r2SCAN predicts that Pca2₁ HfO2 with Ba on 6.25% and Ta on 12.5% of the cation sites (stress-free, one quasi-random Hf26Ta4Ba2O64 cell, uniform polarization reversal with oxygen crossing the cation planes, through Pbcm) (remark: not checked against measurements) has a switching barrier of 110.2 meV per formula unit, an energy of the reversed state relative to the start, with the dopants left in place of 2.7 meV per formula unit and a spontaneous polarization (half the charge switched along c) of 67.2 μC/cm².
PBEsol gives Pca2₁ HfO2 with La on 3.12% and P on 3.12% of the cation sites (stress-free, one quasi-random Hf30LaPO64 cell, uniform polarization reversal with the polar and spacer layers swapping roles) (remark: not checked against measurements; another path to the same state is lower) a switching barrier of 84.3 meV per formula unit.
LDA gives wurtzite AlN with Mg on 6.25% of the cation sites and compensating vacancies on 2.08% of the N sites (stress-free, one quasi-random Al45Mg3N47 cell, lowest unconstrained path found for polarization reversal in 48 formula units) (remark: not checked against measurements) a switching barrier of 81.7 meV per formula unit.
r2SCAN+rVV10 predicts that Ca-Si co-doped wurtzite GaN with 8.33% Ca and 8.33% Si on the cation sites ((0001) film at +2% biaxial strain, one quasi-random Ga40Ca4Si4N48 cell, lowest unconstrained path found for polarization reversal in 48 formula units) (remark: not checked against measurements) has a switching barrier of 88.4 meV per formula unit.